Computed values

Within r²SCAN+rVV10, a surface Ru atom (bonded to 6 Al and 4 Ru, and to S of the adsorbate; 0.1 Å above the adsorbate-free surface's top heavy atom; one of 2 alike) beside intact adsorbed EtSH on pristine RuAl (110) facet (coverage 1.00 per nm²) (remark: at best metastable, as a reacted form is lower) is found to have a distance from Ru to its nearest bonded Al neighbour of 2.58 Å, a maximum Ru–Al bond length of 2.70 Å, a minimum Ru–Ru bond length of 2.93 Å, a longest Ru–Ru bond of 3.08 Å and a Ru–S bond length to the adsorbate of 2.29 Å.